According to r²SCAN, Sr2IrIn8 in P4/mmm has a field gradient Vzz (Ir) of -0.59 ×10²¹ V/m² and a field gradient's asymmetry (Ir) of 0.00.
At the r²SCAN level, ScAu6Zn8 in R-3 shows a field gradient Vzz (Au) of -14.1 ×10²¹ V/m² and a field gradient's asymmetry (Au) of 0.48.
According to r²SCAN, Sr2IrInC in P4/mmm has a field gradient Vzz (Ir) of -77.7 ×10²¹ V/m² and a field gradient's asymmetry (Ir) of 0.00.
At the r²SCAN level, Mg2PdPt in I4/mmm shows a field gradient Vzz (Pt) of 12.7 ×10²¹ V/m² and a field gradient's asymmetry (Pt) of 0.00.
According to r²SCAN, BaMgPt2Si2 in P-3m1 has a field gradient Vzz (Pt) of 16.2 ×10²¹ V/m² and a field gradient's asymmetry (Pt) of 0.00.
At the r²SCAN level, Sr4SnP in P4/mmm shows a field gradient Vzz (P) of -0.03 ×10²¹ V/m².
According to r²SCAN, Mg2Au2Sb in P4/mbm has a field gradient Vzz (Au) of -10.9 ×10²¹ V/m² and a field gradient's asymmetry (Au) of 0.21.
At the r²SCAN level, Ca5Zn2In in I4/mcm shows a field gradient Vzz (Zn) of -1.88 ×10²¹ V/m², a field gradient's asymmetry (Zn) of 0.54, a quadrupole coupling size (Zn) of 5.56 MHz, a highest NQR line (Zn) of 1.58 MHz, a field gradient Vzz (In) of 3.59 ×10²¹ V/m² and a field gradient's asymmetry (In) of 0.00.
According to r²SCAN, Sr2PtAl3 in P6_3/mmc has a field gradient Vzz (Pt) of -4.44 ×10²¹ V/m² and a field gradient's asymmetry (Pt) of 0.00.
According to r²SCAN, Y3Mg3Ir2Al in P-62m has a field gradient Vzz (Ir) of 12.4 ×10²¹ V/m², a field gradient's asymmetry (Ir) of 0.00, a quadrupole coupling size (Ir) of 244 MHz and a highest NQR line (Ir) of 122 MHz.
At the r²SCAN level, SrPt2Ga2 in I4/mmm shows a field gradient Vzz (Pt) of -2.90 ×10²¹ V/m² and a field gradient's asymmetry (Pt) of 0.00.
At the r²SCAN level, LaMgAuAl2 in Imm2 shows a field gradient Vzz (Au) of 12.5 ×10²¹ V/m², a field gradient's asymmetry (Au) of 0.66, a quadrupole coupling size (Au) of 165 MHz and a highest NQR line (Au) of 88.4 MHz.
According to r²SCAN, Rh3PtGa2 in P2/m has a field gradient Vzz (Pt) of -4.44 ×10²¹ V/m² and a field gradient's asymmetry (Pt) of 0.36.
At the r²SCAN level, UIr3B2 in P6/mmm shows a field gradient Vzz (Ir) of 9.00 ×10²¹ V/m², a field gradient's asymmetry (Ir) of 0.92, a quadrupole coupling size (Ir) of 178 MHz and a highest NQR line (Ir) of 101 MHz.
At the r²SCAN level, La4RhSn in P21/m shows a field gradient Vzz (Rh) of 9.10 ×10²¹ V/m², a field gradient's asymmetry (Rh) of 0.42, a field gradient Vzz (Sn) of -7.97 ×10²¹ V/m² and a field gradient's asymmetry (Sn) of 0.71.
According to r²SCAN, ScPt2Au in I4/mmm has a field gradient Vzz (Pt) of 16.7 ×10²¹ V/m², a field gradient's asymmetry (Pt) of 0.00, a field gradient Vzz (Au) of -24.5 ×10²¹ V/m², a field gradient's asymmetry (Au) of 0.00, a quadrupole coupling size (Au) of 324 MHz and a highest NQR line (Au) of 162 MHz.
According to r²SCAN, PrPdHg in P-62m has a field gradient Vzz (Hg) of 3.89 ×10²¹ V/m², a field gradient's asymmetry (Hg) of 0.24, a quadrupole coupling size (Hg) of 36.4 MHz and a highest NQR line (Hg) of 18.4 MHz.
At the r²SCAN level, Hf2IrCu in P2_1/m shows a field gradient Vzz (Ir) of 29.2 ×10²¹ V/m², a field gradient's asymmetry (Ir) of 0.28, a quadrupole coupling size (Ir) of 577 MHz and a highest NQR line (Ir) of 292 MHz.
According to r²SCAN, Mn2PtAu6 in C2/m has a field gradient Vzz (Pt) of -6.48 ×10²¹ V/m² and a field gradient's asymmetry (Pt) of 0.71.
According to r2SCAN+rVV10, HgGaBr in P3m1 has a field gradient Vzz (Hg) of 4.24 ×10²¹ V/m², a field gradient's asymmetry (Hg) of 0.00, a quadrupole coupling size (Hg) of 39.6 MHz and a highest NQR line (Hg) of 19.8 MHz.
According to r²SCAN, WFePd6 in P4/mmm has a field gradient Vzz (W) of 4.08 ×10²¹ V/m², a field gradient's asymmetry (W) of 0.40, a field gradient Vzz (Fe) of 11.7 ×10²¹ V/m² and a field gradient's asymmetry (Fe) of 0.14.
According to r²SCAN, Ca2LaRhPt2Pb3 in Amm2 has a field gradient Vzz (Pt) of 39.5 ×10²¹ V/m² and a field gradient's asymmetry (Pt) of 0.19.
According to r²SCAN, Mg3Au2Al in Ibam has a field gradient Vzz (Au) of -16.0 ×10²¹ V/m², a field gradient's asymmetry (Au) of 0.31, a quadrupole coupling size (Au) of 212 MHz and a highest NQR line (Au) of 108 MHz.
According to r²SCAN, Y2PtZn16 in R3m has a field gradient Vzz (Pt) of -4.81 ×10²¹ V/m² and a field gradient's asymmetry (Pt) of 0.00.
At the r2SCAN+rVV10 level, SrAu2Br8 in I422 shows a field gradient Vzz (Au) of -0.95 ×10²¹ V/m² and a field gradient's asymmetry (Au) of 0.07.
According to r²SCAN, Ti3Rh2Ir in P4/mmm has a field gradient Vzz (Ir) of -2.16 ×10²¹ V/m², a field gradient's asymmetry (Ir) of 0.00, a quadrupole coupling size (Ir) of 42.6 MHz and a highest NQR line (Ir) of 21.3 MHz.
According to r²SCAN, Sr2Rh3Ir2B4 in Fmmm has a field gradient Vzz (Ir) of 32.0 ×10²¹ V/m² and a field gradient's asymmetry (Ir) of 0.18.
At the r²SCAN level, Ba4IrAg2 in C2/m shows a field gradient Vzz (Ir) of -7.57 ×10²¹ V/m², a field gradient's asymmetry (Ir) of 0.61, a quadrupole coupling size (Ir) of 149 MHz and a highest NQR line (Ir) of 79.2 MHz.
At the r²SCAN level, Mg3IrAg in Cmcm shows a field gradient Vzz (Ir) of -8.33 ×10²¹ V/m², a field gradient's asymmetry (Ir) of 0.15, a quadrupole coupling size (Ir) of 164 MHz, a highest NQR line (Ir) of 82.5 MHz and a field gradient's asymmetry (Ag) of 0.67.
According to r²SCAN, TaPt9Sn2 in P4/mmm has a field gradient Vzz (Ta) of -2.19 ×10²¹ V/m², a quadrupole coupling size (Ta) of 168 MHz and a highest NQR line (Ta) of 36.0 MHz.
According to r²SCAN, Pd4Pt2Au3 in C2/m has a field gradient Vzz (Pt) of -2.74 ×10²¹ V/m² and a field gradient's asymmetry (Pt) of 0.34.
At the r²SCAN level, HfPd2Au in P4/mmm shows a field gradient Vzz (Au) of 22.6 ×10²¹ V/m², a field gradient's asymmetry (Au) of 0.00, a quadrupole coupling size (Au) of 298 MHz and a highest NQR line (Au) of 149 MHz.